{"compound": "hexagonal TaNbC2", "space_group": "P-6m2, No. 187", "method": "PBEsol", "density of states within about 0.2 eV of the Fermi level [states/eV per atom]": 0.405, "shear modulus (Hill average) [GPa]": 153.2, "Young's modulus (Hill average) [GPa]": 397.7, "elastic constant C11 [GPa]": 598.1, "elastic constant C12 [GPa]": 192.5, "elastic constant C13 [GPa]": 187.9}
{"compound": "monoclinic InAlPSb", "space_group": "P21/m, No. 11", "system": "(001)-plane biaxial strain: -2%", "method": "LDA", "density of states within about 0.2 eV of the Fermi level [states/eV per atom]": 0.340}
{"compound": "monoclinic Si2HCl5", "space_group": "P21/c, No. 14", "system": "at 1.5 GPa", "method": "rVV10", "computed smallest direct gap [eV]": 4.571}
{"compound": "tetragonal SrCoS2", "space_group": "P4/nmm, No. 129", "method": "PET-OMat-S (machine-learned potential)", "shear modulus (Hill average) [GPa]": 26.60, "Young's modulus (Hill average) [GPa]": 69.99, "elastic constant C11 [GPa]": 107.5, "elastic constant C12 [GPa]": 71.38, "elastic constant C13 [GPa]": 26.61, "elastic constant C33 [GPa]": 111.1}
{"compound": "tetragonal Zr2SiGeO8", "space_group": "I-4m2, No. 119", "method": "PBEsol", "formation energy [eV/atom]": -2.96}
{"compound": "tetragonal Ni5Pd", "space_group": "P4/mmm, No. 123", "method": "HSE06", "volume [Å³/atom]": 11.9}
{"compound": "tetragonal ZrIr", "space_group": "P4/mmm, No. 123", "method": "mBEEF", "density of states within about 0.2 eV of the Fermi level [states/eV per atom]": 0.843, "mean Fermi velocity [10⁵ m/s]": 5.173}
{"compound": "tetragonal ZrTiIr4Cu2", "space_group": "P4/mmm, No. 123", "system": "at 8 GPa", "method": "SevenNet-l3i5 (machine-learned potential)", "remark": "doubtful: it relaxed to a cell whose proportions differ from the given one's by over 8%", "volume [Å³/atom]": 14.4}